Relaxed structures from a DFT study of interstitial H at the Sb core of the 90° Shockley partial in GaSb (F-43m)

They can include metastable forms and reference structures, such as a clean host or a free molecule. Learned potentials proposed many of the starting structures, and made any amorphous part.

The defect in the dipole's cell (Ga288HSb288, charge -2, net moment 1 μB), relaxed in r2SCAN:
577
Lattice="21.2393 -21.3152 0.0118 23.7565 21.3152 -0.032 0 0 17.3492" pbc="T T T"
Sb 22.119 -18.208 0.007
Ga 24.593 -17.307 0.01
Sb 24.488 -14.65 0.009
Ga 19.479 -13.754 0.01
Ga 26.954 -13.712 0.005
Sb 11.878 -11.109 0.013
Sb 19.443 -11.091 0.01
Sb 26.921 -11.072 0.005
Ga 21.952 -10.207 0.01
Sb 29.429 -7.555 0.006
Sb 21.983 -7.549 0.016
Ga 16.981 -6.651 0.005
Ga 24.49 -6.654 0.015
Ga 31.921 -6.69 0.022
Ga 9.303 -6.626 0.013
Sb 9.212 -3.96 0.017
Sb 17.102 -3.99 0.002
Sb 24.605 -3.998 0.023
Sb 31.954 -4.048 0.016
Ga 4.153 -3.104 0.011
Ga 19.655 -3.113 0.015
Ga 27.115 -3.096 0.019
Sb 20.009 -0.467 0.019
Sb 27.454 -0.454 0.007
Ga 22.53 0.446 0.02
Ga 1.246 0.45 0.026
Sb 22.854 3.096 0.014
Sb 30.44 3.068 -0.007
Sb 15.512 3.233 0.006
Ga 33.046 3.891 0.022
Ga 17.992 4.05 0.01
Ga 25.383 3.997 0.018
Sb 33.087 6.589 -0.005
Sb 18.065 6.682 0.007
Sb 25.501 6.658 0.008
Ga 28.025 7.539 0.011
Ga 35.618 7.505 -0.021
Ga 20.549 7.562 0.002
Sb 13.12 10.195 -0.011
Sb 20.575 10.209 -0.003
Sb 28.062 10.205 -0.002
Ga 15.617 11.024 0.004
Ga 23.062 11.106 -0.009
Ga 30.58 11.089 0.003
Sb 15.599 13.651 0.02
Sb 23.026 13.761 -0.02
Sb 30.555 13.761 -0.012
Ga 25.517 14.655 -0.018
Sb 25.415 17.312 -0.029
Ga 34.459 -3.28 0.112
Sb 3.785 -0.447 0.095
Ga 8.601 0.43 0.078
Ga 14.938 0.674 0.351
Sb 34.967 -0.69 0.486
Ga 12.652 0.665 1.347
Sb 37.621 -0.645 1.856
Sb 13.225 -3.865 2.004
Sb 11.872 3.156 2.028
Ga 13.171 -6.555 2.094
Ga 38.006 -3.256 2.132
Ga 15.854 -3.051 2.149
Ga 42.538 0.47 2.125
Ga 36.921 3.834 2.141
Ga 7.029 4.06 2.123
Ga 14.284 4.149 2.139
Sb 36.878 6.551 2.142
Ga 9.416 7.601 2.101
Ga 21.767 14.633 2.15
Sb 21.66 17.284 2.134
Ga 24.126 18.192 2.137
Sb 23.796 20.852 2.148
Sb 18.384 -18.197 2.166
Ga 20.872 -17.295 2.176
Sb 20.751 -14.642 2.175
Sb 28.189 -14.616 2.157
Ga 15.647 -13.807 2.172
Ga 23.244 -13.753 2.175
Sb 15.647 -11.116 2.168
Sb 23.204 -11.098 2.175
Sb 30.625 -11.088 2.151
Ga 33.12 -10.261 2.169
Ga 10.62 -10.174 2.186
Ga 18.171 -10.214 2.181
Ga 25.693 -10.193 2.179
Sb 33.106 -7.635 2.183
Sb 10.633 -7.474 2.176
Sb 18.209 -7.541 2.191
Sb 25.722 -7.543 2.181
Ga 35.606 -6.855 2.218
Ga 20.738 -6.662 2.188
Ga 28.217 -6.651 2.175
Sb 5.459 -3.97 2.189
Sb 20.863 -4 2.2
Sb 28.315 -3.999 2.185
Ga 23.392 -3.098 2.194
Ga 30.82 -3.122 2.196
Ga 7.965 -3.022 2.229
Sb 31.03 -0.461 2.196
Sb 16.403 -0.435 2.249
Sb 23.707 -0.448 2.209
Ga 18.895 0.438 2.214
Ga 26.261 0.449 2.196
Ga 5.091 0.459 2.249
Sb 34.265 3.008 2.23
Sb 4.595 3.102 2.168
Sb 19.146 3.094 2.18
Sb 26.63 3.098 2.182
Ga 21.643 3.994 2.183
Ga 29.206 3.956 2.191
Sb 29.29 6.634 2.176
Sb 21.762 6.651 2.171
Sb 14.35 6.759 2.172
Ga 31.838 7.489 2.188
Ga 16.847 7.556 2.176
Ga 24.263 7.555 2.173
Sb 16.857 10.186 2.179
Sb 24.305 10.216 2.163
Sb 31.866 10.188 2.167
Ga 19.331 11.087 2.165
Ga 26.81 11.112 2.163
Sb 19.293 13.733 2.155
Sb 26.788 13.776 2.155
Ga 29.297 14.679 2.16
Sb 35.588 -4.245 2.268
Ga 33.504 0.442 2.345
Sb 7.681 -0.357 2.416
H 36.039 -0.718 3.851
Sb 12.665 -0.383 3.875
Ga 12.077 -2.978 4.227
Sb 41.275 -0.465 4.235
Ga 38.704 0.418 4.153
Ga 10.669 4.114 4.226
Sb 22.128 -18.203 4.344
Ga 24.603 -17.301 4.349
Sb 16.964 -14.662 4.335
Sb 24.484 -14.651 4.344
Ga 19.475 -13.767 4.341
Ga 26.961 -13.754 4.34
Sb 11.878 -11.122 4.347
Sb 19.445 -11.105 4.343
Sb 26.913 -11.108 4.343
Ga 14.387 -10.17 4.326
Ga 21.954 -10.215 4.344
Ga 29.394 -10.225 4.328
Sb 21.993 -7.557 4.348
Sb 29.392 -7.592 4.345
Sb 14.406 -7.474 4.302
Ga 31.88 -6.763 4.349
Ga 24.497 -6.651 4.35
Sb 39.215 -4.061 4.334
Ga 4.118 -3.118 4.345
Sb 3.764 -0.458 4.349
Ga 1.255 0.458 4.325
Sb 15.432 3.098 4.282
Sb 38.309 3.065 4.296
Sb 8.204 3.23 4.326
Ga 17.921 3.974 4.341
Ga 25.393 4 4.348
Ga 40.825 3.991 4.295
Sb 18.037 6.627 4.34
Sb 10.655 6.742 4.254
Sb 25.512 6.667 4.338
Ga 20.525 7.527 4.338
Ga 35.621 7.487 4.324
Ga 13.127 7.607 4.338
Ga 28.037 7.559 4.335
Sb 13.119 10.229 4.341
Sb 20.561 10.18 4.328
Sb 28.086 10.233 4.328
Ga 23.048 11.088 4.332
Ga 30.611 11.136 4.327
Sb 23.014 13.744 4.32
Sb 30.621 13.827 4.32
Ga 18.053 14.606 4.328
Ga 25.503 14.639 4.32
Sb 25.39 17.295 4.309
Ga 20.415 18.197 4.295
Ga 16.952 -6.615 4.357
Ga 9.387 -6.505 4.353
Sb 31.858 -4.141 4.387
Sb 24.621 -3.998 4.353
Sb 17.039 -3.942 4.371
Sb 9.413 -3.794 4.357
Ga 34.33 -3.38 4.421
Ga 19.613 -3.094 4.363
Ga 27.131 -3.094 4.363
Sb 27.456 -0.451 4.372
Sb 19.959 -0.446 4.444
Ga 15.148 0.425 4.399
Ga 22.501 0.448 4.394
Sb 30.425 3.037 4.384
Sb 22.862 3.098 4.35
Ga 33.03 3.869 4.427
Sb 33.087 6.572 4.383
Ga 15.623 11.033 4.355
Sb 15.606 13.657 4.377
Sb 34.441 -0.744 4.525
Ga 30.009 0.376 4.499
Ga 8.794 0.664 4.691
Ga 11.074 0.654 5.697
Sb 37.729 -0.475 6.424
Ga 42.506 0.451 6.424
Sb 11.817 3.144 6.374
Ga 9.428 7.586 6.443
Sb 18.357 -18.21 6.502
Ga 20.853 -17.31 6.511
Sb 20.74 -14.652 6.514
Sb 28.189 -14.607 6.524
Ga 15.687 -13.764 6.503
Ga 23.236 -13.762 6.515
Sb 15.666 -11.089 6.49
Sb 23.195 -11.105 6.516
Sb 30.633 -11.093 6.491
Ga 10.619 -10.18 6.515
Ga 18.188 -10.207 6.508
Ga 25.685 -10.2 6.509
Ga 33.119 -10.23 6.519
Sb 25.714 -7.55 6.52
Sb 33.108 -7.605 6.528
Sb 10.632 -7.481 6.518
Sb 18.226 -7.543 6.507
Ga 20.751 -6.663 6.514
Ga 28.208 -6.661 6.518
Ga 13.165 -6.561 6.492
Sb 5.432 -4.007 6.502
Sb 20.876 -4.006 6.513
Sb 28.3 -4.018 6.536
Sb 13.213 -3.869 6.484
Ga 7.925 -3.052 6.503
Ga 23.405 -3.103 6.52
Ga 30.762 -3.055 6.54
Ga 37.97 -3.139 6.484
Sb 23.736 -0.455 6.533
Sb 31.417 -0.514 6.545
Ga 26.25 0.459 6.526
Sb 4.596 3.116 6.508
Sb 19.12 3.083 6.517
Sb 26.617 3.108 6.522
Ga 37.002 3.937 6.502
Ga 14.302 4.007 6.467
Ga 21.633 3.98 6.513
Ga 29.176 3.995 6.524
Ga 7.041 4.073 6.521
Sb 21.756 6.643 6.508
Sb 36.936 6.619 6.489
Sb 14.328 6.657 6.487
Sb 29.275 6.661 6.512
Ga 16.819 7.516 6.507
Ga 24.261 7.541 6.506
Ga 31.814 7.529 6.522
Sb 16.847 10.155 6.517
Sb 24.301 10.202 6.498
Sb 31.857 10.214 6.503
Ga 19.326 11.059 6.495
Ga 26.806 11.093 6.497
Sb 19.299 13.706 6.482
Sb 26.777 13.755 6.487
Ga 21.764 14.64 6.485
Ga 29.282 14.648 6.484
Sb 21.662 17.297 6.47
Ga 24.132 18.204 6.477
Sb 23.815 20.868 6.464
Ga 35.604 -6.797 6.553
Sb 35.579 -4.173 6.585
Ga 15.805 -3.011 6.563
Sb 7.341 -0.435 6.611
Ga 18.659 0.444 6.603
Ga 4.863 0.454 6.554
Sb 34.474 3.006 6.581
Sb 16.057 -0.35 6.75
Ga 35.192 0.416 6.786
Sb 11.073 -0.412 8.204
Sb 14.441 -7.526 8.638
Sb 39.213 -4.099 8.623
Ga 11.71 -3.007 8.553
Sb 41.401 -0.472 8.63
Ga 29.993 0.382 8.563
Ga 38.913 0.42 8.579
Ga 10.684 4.092 8.562
Sb 10.646 6.719 8.611
Ga 18.057 14.577 8.644
Sb 25.415 17.311 8.646
Ga 20.409 18.178 8.641
Sb 22.119 -18.208 8.681
Ga 24.593 -17.308 8.684
Sb 24.488 -14.651 8.683
Sb 16.968 -14.646 8.677
Ga 19.477 -13.755 8.684
Ga 26.953 -13.713 8.68
Sb 11.875 -11.115 8.686
Sb 19.441 -11.093 8.684
Sb 26.92 -11.073 8.68
Ga 14.397 -10.206 8.663
Ga 21.951 -10.208 8.685
Ga 29.41 -10.199 8.66
Sb 21.982 -7.55 8.69
Sb 29.426 -7.558 8.681
Ga 16.979 -6.653 8.679
Ga 24.488 -6.654 8.69
Ga 31.917 -6.695 8.699
Ga 9.303 -6.626 8.687
Sb 31.94 -4.056 8.694
Sb 9.212 -3.96 8.69
Sb 17.101 -3.991 8.676
Sb 24.602 -3.999 8.7
Ga 4.153 -3.104 8.685
Ga 19.654 -3.114 8.688
Ga 27.109 -3.095 8.694
Sb 20.006 -0.467 8.691
Sb 27.44 -0.451 8.689
Ga 1.248 0.45 8.704
Ga 22.525 0.447 8.688
Sb 30.421 3.041 8.672
Sb 38.342 3.048 8.661
Sb 8.267 3.11 8.659
Sb 22.853 3.096 8.687
Sb 15.512 3.233 8.68
Ga 33.029 3.866 8.703
Ga 17.992 4.05 8.684
Ga 25.383 3.996 8.69
Ga 40.834 4.008 8.651
Sb 33.082 6.572 8.673
Sb 18.065 6.682 8.68
Sb 25.5 6.657 8.681
Ga 28.024 7.54 8.685
Ga 35.612 7.498 8.653
Ga 13.13 7.566 8.65
Ga 20.55 7.561 8.675
Sb 13.121 10.193 8.658
Sb 20.575 10.208 8.67
Sb 28.061 10.205 8.673
Ga 15.615 11.032 8.683
Ga 23.062 11.105 8.665
Ga 30.58 11.088 8.677
Sb 15.594 13.661 8.705
Sb 23.026 13.76 8.655
Sb 30.556 13.76 8.662
Ga 25.517 14.654 8.656
Ga 34.443 -3.295 8.795
Sb 3.786 -0.447 8.771
Ga 8.602 0.43 8.751
Ga 14.938 0.674 9.025
Sb 34.933 -0.709 9.203
Ga 12.653 0.664 10.022
Sb 37.561 -0.656 10.571
Sb 13.225 -3.865 10.678
Sb 11.872 3.156 10.702
Sb 18.386 -18.199 10.84
Sb 20.751 -14.642 10.848
Sb 28.189 -14.618 10.831
Ga 15.648 -13.805 10.846
Ga 23.244 -13.753 10.849
Sb 15.647 -11.115 10.842
Sb 23.203 -11.098 10.849
Sb 30.626 -11.091 10.825
Ga 33.124 -10.273 10.84
Sb 33.11 -7.651 10.85
Sb 10.633 -7.474 10.85
Ga 28.216 -6.652 10.849
Ga 13.17 -6.555 10.768
Ga 38.011 -3.256 10.805
Ga 15.854 -3.05 10.823
Sb 31.05 -0.462 10.836
Ga 42.542 0.467 10.806
Sb 4.595 3.101 10.842
Ga 36.919 3.846 10.817
Ga 7.03 4.059 10.797
Ga 14.284 4.148 10.813
Sb 36.877 6.558 10.817
Sb 21.762 6.651 10.845
Sb 14.349 6.758 10.845
Ga 9.416 7.598 10.775
Ga 16.847 7.555 10.85
Ga 24.263 7.554 10.847
Sb 24.305 10.215 10.838
Sb 31.866 10.186 10.842
Ga 19.331 11.084 10.839
Ga 26.81 11.112 10.838
Sb 19.294 13.73 10.827
Sb 26.789 13.776 10.829
Ga 21.768 14.631 10.824
Ga 29.297 14.679 10.834
Sb 21.661 17.283 10.808
Ga 24.128 18.191 10.812
Sb 23.799 20.851 10.826
Ga 20.873 -17.295 10.85
Ga 10.619 -10.174 10.858
Ga 18.171 -10.213 10.855
Ga 25.692 -10.194 10.853
Sb 18.209 -7.54 10.866
Sb 25.721 -7.544 10.855
Ga 35.599 -6.841 10.907
Ga 20.738 -6.662 10.862
Sb 5.46 -3.971 10.863
Sb 20.86 -4 10.875
Sb 28.317 -4 10.858
Ga 23.388 -3.097 10.868
Ga 30.821 -3.122 10.88
Ga 7.966 -3.022 10.903
Sb 16.403 -0.435 10.924
Sb 23.696 -0.446 10.881
Ga 18.896 0.438 10.888
Ga 5.094 0.458 10.923
Ga 26.24 0.455 10.861
Sb 34.276 2.999 10.91
Sb 19.146 3.093 10.854
Sb 26.626 3.101 10.858
Ga 21.643 3.993 10.857
Ga 29.204 3.958 10.86
Sb 29.288 6.634 10.85
Ga 31.837 7.486 10.861
Sb 16.857 10.185 10.853
Sb 35.588 -4.225 10.959
Sb 7.683 -0.357 11.09
Ga 33.555 0.424 11.137
Sb 12.665 -0.383 12.55
Ga 38.683 0.435 12.813
Ga 12.078 -2.978 12.902
Sb 41.258 -0.466 12.903
Ga 10.669 4.112 12.901
Sb 10.654 6.74 12.928
Sb 22.129 -18.204 13.018
Ga 24.603 -17.302 13.023
Sb 16.967 -14.659 13.008
Sb 24.483 -14.652 13.018
Ga 19.477 -13.765 13.015
Ga 26.96 -13.758 13.014
Sb 11.877 -11.117 13.021
Sb 19.446 -11.104 13.017
Sb 26.911 -11.112 13.016
Ga 14.388 -10.167 13
Ga 21.955 -10.215 13.018
Ga 29.392 -10.233 13.001
Sb 21.992 -7.557 13.022
Sb 29.388 -7.602 13.017
Sb 14.406 -7.472 12.977
Ga 31.882 -6.799 13.016
Ga 24.496 -6.652 13.023
Ga 16.952 -6.614 13.032
Ga 9.388 -6.505 13.027
Sb 31.899 -4.184 13.032
Sb 39.221 -4.072 13.002
Sb 24.617 -3.998 13.027
Sb 17.038 -3.941 13.046
Sb 9.414 -3.794 13.031
Ga 4.119 -3.119 13.019
Ga 19.612 -3.093 13.038
Ga 27.126 -3.097 13.029
Sb 3.769 -0.458 13.023
Sb 27.421 -0.45 13.041
Ga 1.263 0.459 12.998
Sb 15.431 3.098 12.958
Sb 22.86 3.099 13.026
Sb 38.313 3.08 12.967
Sb 8.203 3.229 13
Ga 17.922 3.973 13.016
Ga 25.39 4.003 13.023
Ga 40.832 3.994 12.968
Sb 18.037 6.625 13.014
Sb 25.511 6.668 13.014
Ga 20.525 7.525 13.013
Ga 35.619 7.495 12.996
Ga 13.128 7.604 13.014
Ga 28.036 7.56 13.009
Sb 13.119 10.225 13.017
Sb 20.562 10.178 13.002
Sb 28.086 10.233 13.002
Ga 15.623 11.028 13.029
Ga 23.048 11.086 13.006
Ga 30.61 11.137 13
Sb 23.015 13.743 12.995
Sb 30.621 13.827 12.994
Ga 18.055 14.597 13.001
Ga 25.504 14.638 12.994
Sb 25.392 17.294 12.984
Ga 20.415 18.196 12.968
Ga 34.351 -3.304 13.109
Sb 19.96 -0.445 13.12
Ga 15.149 0.426 13.074
Ga 22.5 0.45 13.07
Ga 29.955 0.389 13.074
Sb 30.428 3.041 13.054
Ga 33.045 3.87 13.102
Sb 33.087 6.574 13.058
Sb 15.607 13.65 13.052
Ga 8.795 0.664 13.366
Sb 33.93 -0.725 13.5
Ga 11.074 0.654 14.373
Sb 11.816 3.144 15.049
Sb 31.309 -0.573 15.124
Sb 37.726 -0.503 15.051
Ga 42.508 0.451 15.083
Ga 14.302 4.007 15.143
Ga 9.428 7.584 15.118
Sb 21.664 17.298 15.144
Sb 23.818 20.868 15.133
Sb 18.359 -18.21 15.175
Ga 20.855 -17.31 15.184
Sb 20.74 -14.652 15.188
Sb 28.188 -14.608 15.198
Ga 15.695 -13.755 15.176
Ga 23.236 -13.764 15.19
Sb 15.67 -11.081 15.165
Sb 23.194 -11.107 15.191
Sb 30.633 -11.095 15.166
Ga 10.62 -10.177 15.19
Ga 18.191 -10.202 15.183
Ga 25.684 -10.205 15.183
Ga 33.119 -10.237 15.196
Sb 25.709 -7.555 15.193
Sb 33.109 -7.614 15.204
Sb 10.632 -7.479 15.193
Sb 18.228 -7.54 15.181
Ga 35.603 -6.804 15.223
Ga 20.753 -6.661 15.189
Ga 28.204 -6.674 15.189
Ga 13.166 -6.56 15.167
Sb 5.433 -4.007 15.177
Sb 20.876 -4.004 15.189
Sb 28.289 -4.03 15.202
Sb 13.213 -3.868 15.159
Ga 37.971 -3.169 15.153
Ga 7.926 -3.052 15.178
Ga 23.405 -3.102 15.195
Ga 30.77 -3.15 15.172
Ga 15.805 -3.01 15.239
Sb 23.735 -0.454 15.212
Ga 4.865 0.454 15.229
Ga 26.246 0.464 15.207
Sb 4.595 3.115 15.183
Sb 19.12 3.083 15.193
Sb 26.616 3.111 15.197
Ga 21.632 3.981 15.19
Ga 29.175 3.995 15.193
Ga 37.019 3.967 15.172
Ga 7.04 4.072 15.196
Sb 21.755 6.643 15.184
Sb 36.944 6.64 15.16
Sb 14.327 6.657 15.164
Sb 29.276 6.662 15.185
Ga 16.82 7.512 15.181
Ga 24.26 7.541 15.182
Ga 31.814 7.535 15.194
Sb 16.85 10.149 15.19
Sb 24.301 10.202 15.174
Sb 31.857 10.218 15.177
Ga 19.328 11.057 15.17
Ga 26.806 11.093 15.172
Sb 19.302 13.703 15.156
Sb 26.777 13.755 15.162
Ga 21.766 14.64 15.159
Ga 29.282 14.648 15.158
Ga 24.134 18.205 15.151
Sb 35.577 -4.18 15.253
Sb 7.342 -0.436 15.286
Ga 18.661 0.444 15.28
Sb 34.505 3.026 15.26
Sb 16.058 -0.35 15.426
Ga 35.267 0.444 15.43
Sb 11.072 -0.412 16.88
Ga 11.709 -3.007 17.228
Ga 38.926 0.432 17.185
Ga 10.683 4.092 17.237
Ga 14.4 -10.203 17.339
Ga 29.412 -10.196 17.334
Sb 14.442 -7.523 17.314
Sb 39.216 -4.101 17.301
Sb 41.407 -0.471 17.291
Ga 30.014 0.419 17.277
Sb 8.266 3.11 17.334
Sb 38.346 3.053 17.324
Ga 40.839 4.011 17.324
Sb 10.645 6.719 17.286
Ga 13.128 7.567 17.328
Ga 18.059 14.574 17.317
Ga 20.411 18.178 17.313
Sb 16.971 -14.644 17.351
